At the r2SCAN+rVV10 level, trimethylindium adsorbed on a full inhibitor layer of (dimethylamino)trimethylsilane (bound by SiMe3(NMe2) + H* → SiC3H9* + C2H7N; 2.5 per nm²) on amorphous HfO<sub>2</sub> with 6.7 OH/nm² (in-plane cell area 1.19 nm²) (remark: not checked against measurements; one patch of a glass that a learned potential made) shows a molecular adsorption energy (negative if bound) of -0.76 eV.
According to optB88-vdW//r2SCAN+rVV10, the reaction O-H* + Ru(tmm)(CO)3 → O-Ru(CO)3(tmm·H)* (Ru(tmm)(CO)3 = tricarbonyl(trimethylenemethane)ruthenium) at a full inhibitor layer of (dimethylamino)trimethylsilane (bound by SiMe3(NMe2) + H* → SiC3H9* + C2H7N; 3.4 per nm²), less one molecule per cell, on Si(100)-(2×1), with one OH and one H on each dimer, and every OH on the same side of the row (1.18 nm² cell) (remark: not checked against measurements) has a transition-state energy (relative to the separated reactants) of 0.64 eV, an activation barrier (from the adsorbed state) of 1.61 eV, a shift of the transition-state energy by the inhibitor (inhibited less uninhibited surface, each at its best site) of 0.37 eV and a reaction energy (from the separated reactants to the adsorbed products) of -0.10 eV.
According to HSE06-D3(BJ)//r2SCAN+rVV10, the reaction MoO2Cl2 → MoO2Cl* + Cl* at a full inhibitor layer of butanethiol (bound by BuSH + OH* → C4H9S* + H2O; 5.7 per nm²), less one molecule per cell, on wurtzite CoO(0001) with 5.7 bridging OH per nm² (a model of native cobalt oxide) (in-plane cell area 1.40 nm²) (remark: not checked against measurements; a product has no bond to the surface, and might desorb; a surface atom is drawn up, over an unknown barrier) has a reaction energy (from the separated reactants to the adsorbed products) of -1.16 eV.
According to transition-state theory on rev-vdW-DF2//r2SCAN+rVV10, the reaction [C4H9S]* + MoO2Br2 → Br* + [C4H9S]MoO2Br at a full inhibitor layer of butanethiol (bound by BuSH → C4H9S* + ½ H2; 5.6 per nm²) on bare TiN(100) (1.78 nm² cell, gas at 10 Pa) (remark: not checked against measurements; from a constrained structure, not a true saddle; the reference layer relaxed to a lower form; the top may be a constrained point on the way into the layer; with estimated vibrations) has a log10 of the rate constant of the reaction from the adsorbed state in s⁻¹ (400 °C) of -3.7.
According to optB88-vdW//r2SCAN+rVV10, the reaction Si-H* + Ru(dmbd)(CO)3 → Si-Ru(CO)3(dmbd·H)* (Ru(dmbd)(CO)3 = tricarbonyl(2,3-dimethylbutadiene)ruthenium) on H-terminated Si<sub>0.5</sub>Ge<sub>0.5</sub>(100)-(2×1) (one H per dimer atom) (in-plane cell area 1.22 nm²) (remark: not checked against measurements; one random arrangement of the alloy) has a reaction energy (from the separated reactants to the adsorbed products) of -0.45 eV.
According to r2SCAN+rVV10, the reaction AlH3(NMe3) → AlH3* + NMe3* (AlH3(NMe3) = trihydrido(trimethylamine)aluminium) at a full inhibitor layer of butanethiol (bound by BuSH → C4H9S* + ½ H2; 6.1 per nm²) on pristine Cu(111) (in-plane cell area 1.48 nm²) (remark: not checked against measurements; a higher saddle may lie on the way; an unconfirmed saddle; includes a rearrangement of the surface; other bonds change too; the inhibitors move aside, over an unknown barrier) has a transition-state energy (relative to the separated reactants) of 1.90 eV, an activation barrier (from the adsorbed state) of 2.15 eV and a shift of the transition-state energy by the inhibitor (inhibited less uninhibited surface, each at its best site) of 3.08 eV.
According to r2SCAN+rVV10, the reaction O-[C3H9Si]* + Cu(hfac)2 → O-Cu(hfac)* + [C3H9Si]hfac (Cu(hfac)2 = bis(hexafluoroacetylacetonato)copper) at a full inhibitor layer of (dimethylamino)trimethylsilane (bound by SiMe3(NMe2) + H* → SiC3H9* + C2H7N; 2.8 per nm²) on amorphous SiO2 with 4.1 OH per nm² (1.45 nm² cell) (remark: not checked against measurements; one patch of a glass that a learned potential made; the slab has a lower form) has a transition-state energy (relative to the separated reactants) of 1.73 eV, a reaction energy (from the separated reactants to the adsorbed products) of 0.87 eV and a reaction energy (from the separated reactants to the separated products) of 0.89 eV.
At the transition-state theory on optB88-vdW//r2SCAN+rVV10 level, the reaction [C4H9S]* + Ru(tmm)(CO)3 → [C4H9S]Ru(tmm)(CO)2* + CO (Ru(tmm)(CO)3 = tricarbonyl(trimethylenemethane)ruthenium) at a full inhibitor layer of butanethiol (bound by BuSH → C4H9S* + ½ H2; 6.1 per nm²) on pristine W(110) (1.48 nm² slab cell, gas phase at 10 Pa) (remark: not checked against measurements; from a constrained structure, not a true saddle; the final products' energy is unknown; with estimated vibrations) shows a log10 of the net rate per site in s⁻¹, ignoring competing reactions (150 °C) of -99.4, a log10 of the net rate per site in s⁻¹, ignoring competing reactions (250 °C) of -81.0 and a log10 of the net rate per site in s⁻¹, ignoring competing reactions (350 °C) of -68.5.
According to transition-state theory on r2SCAN+rVV10, tricarbonyl(trimethylenemethane)ruthenium adsorbed on pristine NiAl(110) (in-plane cell area 0.92 nm²) (remark: not checked against measurements; the adsorbed molecule has a nearly broken bond) has a Arrhenius activation energy of molecular desorption (250 °C) of 1.72 eV, a log10 of the prefactor of molecular desorption in s⁻¹ (250 °C) of 19.4, a log10 of the rate constant of molecular desorption in s⁻¹ (150 °C) of -1.1, a log10 of the rate constant of molecular desorption in s⁻¹ (250 °C) of 2.9, a log10 of the rate constant of molecular desorption in s⁻¹ (350 °C) of 5.5 and a log10 of the rate constant of molecular desorption in s⁻¹ (450 °C) of 7.4.
At the rev-vdW-DF2//r2SCAN+rVV10 level, the reaction [C6H5FN]* + Ru(tmm)(CO)3 → [C6H5FN]Ru(tmm)(CO)2* + CO (Ru(tmm)(CO)3 = tricarbonyl(trimethylenemethane)ruthenium) at a full inhibitor layer of FC6H4NH2 (bound by FC6H4NH2 → C6H5NF* + ½ H2; 2.5 per nm²), less one molecule per cell, on bare Ru(0001) (1.57 nm² cell) (remark: not checked against measurements) shows a reaction energy (from the separated reactants to the adsorbed products) of -0.91 eV and a reaction energy (from the separated reactants to the separated products) of 0.85 eV.
At the transition-state theory on optB88-vdW//r2SCAN+rVV10 level, MoCl5 adsorbed on a full inhibitor layer of (dimethylamino)dimethyl(3,3,3-trifluoropropyl)silane (bound by SiMe2(C2H4CF3)(NMe2) → SiC7H15NF3* + ½ H2; 2.0 per nm²), less one molecule per cell, on bare Mo(110) (1.54 nm² cell, gas at 10 Pa) (remark: not checked against measurements; its electronic state is in doubt; with estimated vibrations) shows a log10 of the equilibrium fractional coverage by the intact molecule, ignoring reactions (400 °C) of 0.0.
According to transition-state theory on r2SCAN+rVV10, the reaction Hf(NMe2)4 → Hf(NMe2)3* + NMe2* (Hf(NMe2)4 = tetrakis(dimethylamido)hafnium) at a full inhibitor layer of butylphosphonic acid (bound by BuPO3H2 → PC4H10O3* + ½ H2; 4.8 per nm²), less one molecule per cell, on pristine Pt(111) (1.67 nm² slab cell, gas phase at 10 Pa) (remark: not checked against measurements; a surface atom is drawn up, over an unknown barrier; from a constrained structure, not a true saddle; the reference layer relaxed to a lower form; with estimated vibrations) has a log10 of the prefactor of the reaction from the adsorbed state in s⁻¹ (250 °C) of 11.7 and a log10 of the rate constant of the reaction from the adsorbed state in s⁻¹ (250 °C) of -28.5.
According to transition-state theory on r2SCAN+rVV10, the reaction Ru(EtCp)* + H2 → RuH(EtCp)* + H* (with that H on an atom that held the fragment) on a-Al<sub>2</sub>O<sub>3</sub> at 7.2 OH nm⁻² with surface-bound O-Ru(EtCp)* from the Ru(EtCp)(dmpd) + O-H* ligand-exchange step with Hdmpd elimination (1.11 nm² slab cell, gas phase at 10 Pa) (remark: not checked against measurements; a bond of the adsorbed molecule is much longer than in the gas; one patch of a glass that a learned potential made; the slab has a lower form) has a Arrhenius activation energy of the reaction from the adsorbed state (250 °C) of 0.79 eV, a log10 of the prefactor of the reaction from the adsorbed state in s⁻¹ (250 °C) of 13.1, a log10 of the rate constant of the reaction from the adsorbed state in s⁻¹ (250 °C) of 5.5 and a log10 of the forward rate per site in s⁻¹, ignoring the reverse reaction (250 °C) of -3.9.
At the transition-state theory on HSE06-D3(BJ)//r2SCAN+rVV10 level, HfCl4 adsorbed on GaN(0001) with every outermost Ga atom capped, 75% by OH and 25% by H<sub>2</sub>O (1.05 nm² slab cell, gas phase at 10 Pa) (remark: not checked against measurements; includes a surface proton's move; the polar slab has an unscreened field; the slab has a lower form) shows a log10 of the equilibrium fractional coverage by the intact molecule, ignoring reactions (250 °C) of 0.0.
According to transition-state theory on optB88-vdW//r2SCAN+rVV10, bis(ethylcyclopentadienyl)ruthenium adsorbed on a full inhibitor layer of acetic acid (bound by AcOH + OH* → C2H3O2* + H2O; 4.1 per nm²), less one molecule per cell, on a-MoO<sub>3</sub> surface (4.1 OH nm⁻²) representing the native oxide of molybdenum (in-plane cell area 1.46 nm²) (remark: not checked against measurements; a structure isn't fully relaxed; one patch of a glass that a learned potential made; the reference layer relaxed to a lower form; with estimated vibrations) has a Arrhenius activation energy of molecular desorption (250 °C) of 0.89 eV, a log10 of the rate constant of molecular desorption in s⁻¹ (150 °C) of 7.6, a log10 of the rate constant of molecular desorption in s⁻¹ (250 °C) of 9.6 and a log10 of the rate constant of molecular desorption in s⁻¹ (350 °C) of 11.0.
According to transition-state theory on HSE06-D3(BJ)//r2SCAN+rVV10, the reaction Si3H8 → SiH(SiH3)2* + H* on bare Ge(100) in the p(2×2) buckled-dimer reconstruction (1.28 nm² slab cell, gas phase at 10 Pa) (remark: r2SCAN+rVV10 missed its lab check on sticking probabilities; a lower path may exist) has a log10 of the net rate per site in s⁻¹, ignoring competing reactions (150 °C) of 4.0, a log10 of the net rate per site in s⁻¹, ignoring competing reactions (250 °C) of 3.2, a log10 of the net rate per site in s⁻¹, ignoring competing reactions (350 °C) of 2.6 and a log10 of the net rate per site in s⁻¹, ignoring competing reactions (450 °C) of 2.0.
At the transition-state theory on rev-vdW-DF2//r2SCAN+rVV10 level, the reaction N-H* + Hf(NMe2)4 → N-Hf(NMe2)3* + HNMe2 (Hf(NMe2)4 = tetrakis(dimethylamido)hafnium) at a full inhibitor layer of 1,2-ethanedithiol (bound by ethanedithiol + NH2* → C2H5S2* + NH3; 3.4 per nm²) on amorphous Si3N4 with 4.3 NH2 and 4.3 NH per nm² (1.16 nm² cell, gas at 10 Pa) (remark: not checked against measurements; an unconfirmed saddle; its edge-sharing tetrahedra may be unusually reactive; one patch of a glass that a learned potential made; the reference layer relaxed to a lower form; the separated products may be too high; the slab has a lower form; with estimated vibrations) shows a log10 of the net rate per site in s⁻¹, ignoring competing reactions (150 °C) of -24.7, a log10 of the net rate per site in s⁻¹, ignoring competing reactions (250 °C) of -21.2 and a log10 of the net rate per site in s⁻¹, ignoring competing reactions (350 °C) of -18.9.
At the transition-state theory on HSE06-D3(BJ)//r2SCAN+rVV10 level, the reaction C5H13O3Si* + H2O → C5H14O3Si + OH* at a full inhibitor layer of trimethoxy(propyl)silane (bound by Si(nPr)(OMe)3 + H* → SiC5H13O2* + CH4O; 2.0 per nm²) on amorphous WO<sub>3</sub>, OH coverage 4.1 nm⁻² (native WOx model) (1.46 nm² slab cell, gas phase at 10 Pa) (remark: r2SCAN+rVV10 missed its lab check on layers' densities and losses; a higher saddle may lie on the way; one patch of a glass that a learned potential made; with estimated vibrations) shows a log10 of the net rate per site in s⁻¹, ignoring competing reactions (150 °C) of -14.8, a log10 of the net rate per site in s⁻¹, ignoring competing reactions (250 °C) of -11.9, a log10 of the net rate per site in s⁻¹, ignoring competing reactions (350 °C) of -10.0 and a log10 of the net rate per site in s⁻¹, ignoring competing reactions (450 °C) of -8.5.
At the transition-state theory on rev-vdW-DF2//r2SCAN+rVV10 level, the reaction [C6H6N]* + Ta(NMe2)5 → NMe2* + [C6H6N]Ta(NMe2)4* (Ta(NMe2)5 = pentakis(dimethylamido)tantalum) at a full inhibitor layer of aniline (bound by aniline → C6H6N* + ½ H2; 3.9 per nm²), less one molecule per cell, on bare c-TaN(100) (distorted) (1.54 nm² slab cell, gas phase at 10 Pa) (remark: not checked against measurements; from a constrained structure, not a true saddle; its electronic state is in doubt; the final products' energy is unknown; the ideal slab's distortion is peculiar to this cell; with estimated vibrations) shows a log10 of the net rate per site in s⁻¹, ignoring competing reactions (150 °C) of -69.2, a log10 of the net rate per site in s⁻¹, ignoring competing reactions (250 °C) of -57.1 and a log10 of the net rate per site in s⁻¹, ignoring competing reactions (350 °C) of -48.8.
At the transition-state theory on rev-vdW-DF2//r2SCAN+rVV10 level, the reaction MoCl5 → MoCl4* + Cl* on cobalt (0001) with 100% of its fcc hollows filled by adsorbed H (0.84 nm² slab cell, gas phase at 10 Pa) (remark: this method missed its lab check on sticking probabilities; a product has no bond to the surface, and might desorb; another reaction may be faster; the saddle may be that of another motion) shows a log10 of the reverse rate constant in s⁻¹ (250 °C) of 11.4.
According to r2SCAN+rVV10, the reaction C3H9OSi* + H* → C3H10OSi at a full inhibitor layer of (dimethylamino)trimethylsilane (bound by SiMe3(NMe2) + H* → SiC3H9* + C2H7N; 2.5 per nm²) on disordered RuO<sub>2</sub> on Ru(0001) with an OH density of 3.8 nm⁻² (ruthenium native-oxide model) (in-plane cell area 1.57 nm²) (remark: its electronic state is in doubt; one patch of a glass that a learned potential made) has a Bader charge of the reacting H atom at the transition state of 0.65 e.
At the rev-vdW-DF2//r2SCAN+rVV10 level, the reaction O-H* + MoCl5 → O-MoCl4* + HCl at a full inhibitor layer of (dimethylamino)trimethylsilane (bound by SiMe3(NMe2) + H* → SiC3H9* + C2H7N; 2.3 per nm²) on rutile SnO<sub>2</sub>(110) with 4.7 nm⁻² terminal OH and 4.7 nm⁻² bridging OH (in-plane cell area 1.29 nm²) (remark: not checked against measurements; sensitive to the slab's thickness) shows a reaction energy (from the separated reactants to the separated products) of 1.64 eV.
According to transition-state theory on r2SCAN+rVV10, the reaction Hf(NMe2)4 → C8H23HfN4* + H* (by C-H scission; Hf(NMe2)4 = tetrakis(dimethylamido)hafnium) at a full inhibitor layer of (dimethylamino)trimethylsilane (bound by SiMe3(NMe2) → SiC5H14N* + ½ H2; 1.9 per nm²) on pristine Ir(111) (1.59 nm² slab cell, gas phase at 10 Pa) (remark: not checked against measurements; with estimated vibrations) has a Arrhenius activation energy of the reaction from the adsorbed state (250 °C) of 0.99 eV, a log10 of the prefactor of the reaction from the adsorbed state in s⁻¹ (250 °C) of 7.7, a log10 of the rate constant of the reaction from the adsorbed state in s⁻¹ (250 °C) of -1.8, a log10 of the reverse rate constant in s⁻¹ (250 °C) of 8.0 and a log10 of the reaction probability per collision (250 °C) of -13.5.
According to transition-state theory on r2SCAN+rVV10 (no better than guessing on published processes), the initial uptake of RuO4 with no inhibitor on bare Ru(0001) versus α-cristobalite SiO2(101) with 4.9 Si-H per nm² (precursor partial pressure 10 Pa) (remark: this method missed its lab check on sticking probabilities; first steps on ideal surfaces, not a film's selectivity; this approach missed its lab check on selectivity; uptake on H-terminated cristobalite may be too low; uptake on Ru(0001) may be too high) has a log10 of the uptake rate on Ru(0001) over that on H-terminated cristobalite (150 °C) of 5.1, a log10 of the uptake rate on Ru(0001) over that on H-terminated cristobalite (250 °C) of 4.8 and a log10 of the uptake rate on Ru(0001) over that on H-terminated cristobalite (350 °C) of 4.5.
At the transition-state theory on rev-vdW-DF2//r2SCAN+rVV10 level, the reaction Ru(chd)(CO)2* + H2 → Ru(chd)(CO)2(H2) (which leaves the surface) on a-Ta<sub>2</sub>O<sub>5</sub>:OH (4.7 per nm²) with Ru(chd)(CO)<sub>2</sub>* from the Ru(chd)(CO)<sub>3</sub> → Ru(chd)(CO)<sub>2</sub>* + CO step (1.27 nm² slab cell, gas phase at 10 Pa) (remark: not checked against measurements; one patch of a glass that a learned potential made; the precursor's own reaction is doubtful; the slab has a lower form) shows a Arrhenius activation energy of desorption of the gaseous product (250 °C) of 0.71 eV and a log10 of the rate constant of desorption of the gaseous product in s⁻¹ (250 °C) of 11.0.
According to transition-state theory on HSE06-D3(BJ)//r2SCAN+rVV10, the reaction [C6H6N]* + Ru(EtCp)2 → EtCp* + [C6H6N]Ru(EtCp) (Ru(EtCp)2 = bis(ethylcyclopentadienyl)ruthenium) at a full inhibitor layer of aniline (bound by aniline + OH* → C6H6N* + H2O; 3.3 per nm²), less one molecule per cell, on hydroxylated h-La<sub>2</sub>O<sub>3</sub>(0001) with 10.0 OH nm⁻² (1.20 nm² slab cell, gas phase at 10 Pa) (remark: not checked against measurements; from a constrained structure, not a true saddle; the constraint may raise the top; the slab has a lower form; the surface has many forms, and lower ones may exist; the true top may be higher; with estimated vibrations) has a log10 of the net rate per site in s⁻¹, ignoring competing reactions (150 °C) of -42.3, a log10 of the net rate per site in s⁻¹, ignoring competing reactions (250 °C) of -34.5 and a log10 of the net rate per site in s⁻¹, ignoring competing reactions (350 °C) of -29.2.